Formula	Symmetry	Case	Theory	Remark	Result
θ-Al2O3	#12	F–Ga complex (F_O–Ga_Al), charge 0, spin 1/2, on the Al site with 4 O at a mean 1.77 Å and the O site with 3 Al at a mean 1.83 Å, about Cs symmetry, nucleus: Ga with 3 O at 1.87 to 1.89 Å, part of the defect and with the most spin	PBEsol on HSE06 geometries	this charge is never the stable one; the isotropic part lacks core polarization	isotropic ⁶⁹Ga hyperfine coupling a 4747 MHz; axial ⁶⁹Ga hyperfine coupling b (A∥ = a + 2b) 55.7 MHz
clean AlN(10-10)	-	surface Al atom (bonded to 3 N, and to N of the adsorbate; 0.1 Å below the adsorbate-free surface's top heavy atom; one of 2 alike) beside intact adsorbed N2H4, surface coverage 1.08 nm⁻²	HSE06 ΔSCF on r²SCAN+rVV10 geometries	its lab check passed, but had no case like this; its calibration, in a metal, may not carry over	core-level Al 2p3/2 binding energy (from the vacuum level of the adsorbate-free surface, calibrated to one measured line) 77.93 eV
bare Rh(111)	-	Co atom (in C5H5Co; bonded to 5 C, and to 3 Rh of the surface) of the adsorbed product of the step Co(C5H5)(CO)* → Co(C5H5)* + CO* (earlier: CoCp(CO)2 dissociates at its bond to CO), coverage 1.01 per nm²	RPBE ΔSCF on r²SCAN+rVV10 geometries	not checked against measurements; may be in another magnetic state; the product may have lower forms; less sure for a transition metal in a compound	core-level Co 2p3/2 binding-energy shift (relative to Co bonded to 7 C in gaseous CoCp(CO)2, after adding the adsorbate-free surface's work function) -3.04 eV
an O vacancy with added S near the interface of amorphous HfO2 on amorphous InGa3Zn2O8	-	0.7 Å into the amorphous InGa3Zn2O8 from interface 1	TASK	one site in one model; a metastable level in HSE06; includes a wider rearrangement of the stack; the same calculation in HSE06 missed its lab check	transition level above valence band of amorphous InGa3Zn2O8 (+5/+4) 1.56 eV
hexagonal GaN	#186	lattice N atom given an initial recoil energy, wurtzite lattice, 4 Ga nearest neighbours, simulation cell of 192 atoms at 0 K, initial velocity at roughly 3° to [000-1] and 3° to the direction towards a bonded neighbour, along a line passing 0.1 Å from the Ga atom 1.9 Å in front, a single 74 eV recoil event	r²SCAN molecular dynamics	the pseudopotentials are a few % off in the closest collision	potential energy over the perfect crystal's (at 2.47 fs) 17.70 eV; potential energy over the perfect crystal's (at 3.59 fs) 51.18 eV; potential energy over the perfect crystal's (at 5.45 fs) 33.09 eV; potential energy over the perfect crystal's (at 8.07 fs) 2.58 eV; potential energy over the perfect crystal's (at 11.61 fs) 7.02 eV; potential energy over the perfect crystal's (at 17.51 fs) 11.71 eV
amorphous-phase InGaZnO4	-	O atom (bonded to 1 In, 2 Ga and 1 Zn; 3.14 Å from the defect) at an O vacancy with one H 2.3 Å away (charge +1; as H on metal; the missing O was bonded to 1 In, 1 Ga and 2 Zn; the metals nearest to the vacant site are Ga at 2.0 Å, Zn at 2.2 Å, Zn at 2.4 Å, In at 3.0 Å and Ga at 3.1 Å)	r2SCAN	not checked against measurements; a learned potential made the glass; without the cell's charged background, about 0.2 eV higher per unit of positive charge; with the core hole its sign may differ	initial-state O 1s binding-energy shift (relative to its element's mean in the defect-free film) 0.65 eV; initial-state O 1s binding-energy shift (relative to the same atom without the defect) 0.12 eV
Tm-doped antipolar orthorhombic Pbca HfO2 with 12.5% Tm on the cation sites and 3.12% charge-compensating O vacancies on the O sites	-	σ = 0, single SQS configuration, Hf28Tm4O62	r²SCAN+rVV10	not checked against measurements	energy relative to the polar Pca21 phase -5.3 meV per formula unit
α-cristobalite SiO2(101) with a single-silanol density of 4.9 nm⁻²	-	band of the O-H stretch of OH bonded to Si (one mode per cell) at the reacting site before the step O-SiMe3* + MoO2Cl2 → O-MoO2Cl* + SiMe3Cl (earlier: SiMe3(NMe2) binds at O-H and loses NMe2 as HNMe2), slab model with a cell area of 1.6 nm²	rev-vdW-DF2	not checked against measurements	infrared intensity (per cell, field normal to the surface) 30 km/mol
amorphous oxide of In and Ga in the atomic ratio 1:5	-	O atom (bonded to 3 Ga; 2.88 Å from the defect) at an O vacancy holding two H (charge 0; as two H on metals; the missing O was bonded to 1 In and 2 Ga; nearest metals Ga at 2.0 Å, In at 2.0 Å, Ga at 2.4 Å, Ga at 3.0 Å and Ga at 3.2 Å)	r2SCAN	such values missed their lab check; a learned potential made the glass	quadrupole coupling C_Q of ¹⁷O 4.00 MHz; field-gradient asymmetry η 0.73
GaP	-	H in an interstitial position (H_i), total magnetic moment 1 μB for q = 0 and 0 μB for q = -1, metastable configuration at q = -1	HISS	one charge is never the lowest (negative U); such values missed their lab check	relaxation energy (charge 0, from the geometry of charge -1) 0.29 eV; Huang Rhys factor (charge 0, from the geometry of charge -1) 15; effective phonon energy (charge 0, along the 0/-1 configuration coordinate) 19 meV; relaxation energy (charge -1, from the geometry of charge 0) 0.28 eV; Huang Rhys factor (charge -1, from the geometry of charge 0) 14; effective phonon energy (charge -1, along the 0/-1 configuration coordinate) 19 meV
Mo–O bond cleavage in MoO2(OH)-OMoO2OH (a cluster model of MoO3) by HF2⁻ in aqueous solution	-	2 extra explicit H2O, [etchant] = 1 M, incoming ligand coordinates to the metal first	ωB97M-V/C-PCM//B3LYP-D4	this method missed its lab check; includes the metal's uptake of water; the metal may hold too few waters; forms with a further bridge, which can be much lower, were left out	Gibbs energy of the reactant complex relative to the separated reactants (25 °C) -48.0 kJ/mol; Gibbs energy of the first transition state relative to the separated reactants (Mo-F forms, 25 °C) -46.4 kJ/mol; Gibbs energy of the first intermediate relative to the separated reactants (with the bond whole and a new group other than water on the metal, 25 °C) -68.4 kJ/mol; Gibbs energy of the second transition state relative to the separated reactants (Mo-F forms and H transfer, 25 °C) -53.7 kJ/mol; Gibbs energy of the second intermediate relative to the separated reactants (with the bond whole and a new group other than water on the metal, 25 °C) -80.3 kJ/mol; Gibbs energy of the third transition state relative to the separated reactants (H transfer, 25 °C) -54.3 kJ/mol
the reaction ZrCl* → Zr* + Cl* on Al-terminated D023-ZrAl3(110)	-	-	optB88-vdW//rev-vdW-DF2	this method puts whole depositions too far uphill	reaction energy (each species adsorbed separately) 0.79 eV
C at the Σ13 (510) symmetric tilt boundary with a [001] tilt axis in bcc tungsten	-	interstitial dopant, areal concentration 3.91×10¹⁸ m⁻²	PBEsol + Landauer transport	the same calculation in r2SCAN missed its lab check on pure metals' clean boundaries; may not be converged	specific resistance added to the clean boundary's 0.566 fΩ m²; specific resistance 1.32 fΩ m²; mean electron reflection probability 55.9 %; Landauer conductance per area 0.4231 ×10¹⁵ S/m²
a free-standing (101) film of 6 cation layers cut from tetragonal (P42/nmc) Hf0.5Zr0.5O2	-	indexed on a 3.6 × 3.6 × 5.2 Å cell, Hf and Zr in alternate planes, bare, doped with 1 Ta for Hf and 1 N for O per 45 Å² cell, dopants in the middle layers	r²SCAN+rVV10	not checked against measurements; the doped film is only metastable	solution energy (taking up monoclinic TaON and giving off monoclinic HfO2) 0.599 eV per Ta; magnitude of the change on doping in the vacuum-level step 0.01 eV
adsorbed W monomer on clean WO3(001) (monoclinic phase)	-	unreacted with the surface	PBEsol	the same calculation in r2SCAN+rVV10 missed its lab check; may include a change of the surface itself; an atom lies within the surface; rests on an intact structure that is metastable against reacting with the surface	binding energy against the free atom (positive if bound) 7.53 eV
ClF3 on H-terminated Si(110), all top-layer Si dangling bonds capped by H	-	coverage 0.80 per nm², reacted: split into Cl (on Si) and 3 × F (on Si), 3 Cl-F bonds opened	rev-vdW-DF2//r²SCAN+rVV10	not checked against measurements; other products may be lower	reactive adsorption energy from the gas (negative if exothermic) -10.18 eV
3R-MoS2	#160	H in an interstitial position (H_i)	HSE06	a charge may not be stable; a lower state may be missing; not checked against measurements	transition level below conduction band (0/-1) 0.18 eV
GaAs	-	Si–Zn complex (Si_Ga–Zn_Ga), most favourable atomic arrangement for each defect charge	HSE06	-	lowest principal value of the elastic dipole (positive if it expands the crystal) (charge 0) -2.1 eV; middle principal value of the elastic dipole (positive if it expands the crystal) (charge 0) -1.9 eV; highest principal value of the elastic dipole (positive if it expands the crystal) (charge 0) -1.7 eV
peroxyacetic acid/HF oxidation of the Ge-H bond in the SiGe cluster model Ge(SiH3)3-H, in water	-	+3 explicit H2O, [preassociated etchant] = 1 M, one-step oxidation	LC-ωPBE-D3(BJ)/SMD//B3LYP-D4	this method missed its lab check; B3LYP-D4 and ωB97M-V disagree, so the saddle may be misplaced; ωB97M-V's barriers for Ge and SiGe are far above those from measured etch rates	Gibbs energy barrier at 25 °C (largest rise from the reactants or any minimum reached first) 145.3 kJ/mol; log10 of the Eyring rate per bond in s⁻¹ (25 °C, 1 mol/L of preassociated etchant) -12.7
amorphous oxide of Ga and Zn in the atomic ratio 5:1	-	O atom (bonded to 3 Ga; 2.83 Å from the defect) at an O vacancy holding one H (charge +1; as H on metal; the missing O was bonded to 3 Ga; nearest metals Ga at 1.8 Å, Ga at 2.3 Å, Ga at 3.1 Å, Zn at 3.1 Å and Ga at 3.5 Å)	HSE06 on r²SCAN geometries	such values missed their lab check; a learned potential made the glass	quadrupole coupling C_Q of ¹⁷O 6.10 MHz
reactant complex of the gas-phase abstraction W((CH3)3CN)2(N(CH3)2)2 + CH3 → W((CH3)3CN)2(CH3NCH2)(N(CH3)2) + CH4	-	multiplicity = 2	PBE0-D3(BJ)//ωB97X-D3(BJ)	not checked against measurements	enthalpy at 298 K relative to the separated reactants -10.0 kJ/mol
a free-standing (-111) film of 6 cation layers cut from monoclinic (P21/c) ZrO2	-	bare, doped with 1 La for Zr and 1 F for O per 44 Å² cell, dopants in the second cation layer	PBEsol on r²SCAN+rVV10 geometries	not checked against measurements	solution energy (taking up hexagonal La2O3 and HF and giving off monoclinic ZrO2 and H2O) -0.070 eV per La; change on doping in the vacuum-level step (face near the dopants minus far face) 0.46 eV
gaseous RuO2F2	-	name: difluorodioxoruthenium	G0W0@ωB97X-D3(BJ)//ωB97X-D3(BJ)	not checked against measurements	binding energy of occupied level 1 (counted from the highest, with levels of like energy grouped) 11.3 eV; binding energy of occupied level 2 (counted from the highest, with levels of like energy grouped) 13.8 eV; binding energy of occupied level 3 (counted from the highest, with levels of like energy grouped) 14.1 eV; binding energy of occupied level 4 (counted from the highest, with levels of like energy grouped) 14.5 eV; binding energy of occupied level 5 (counted from the highest, with levels of like energy grouped) 14.7 eV; binding energy of occupied level 6 (counted from the highest, with levels of like energy grouped) 14.9 eV
cubic Ni3Si	#221	solute La atoms, chemical potentials bounded by the elemental phases or spontaneous vacancy formation, competing compounds not considered	PBEsol on r²SCAN geometries	the same calculation in r2SCAN missed its lab check; this route is in doubt	equilibrium activation energy of diffusion by Ni vacancies, from its most stable site (Ni-rich) 4.74 eV; equilibrium activation energy of diffusion by Ni vacancies, from its most stable site (Si-rich) 1.24 eV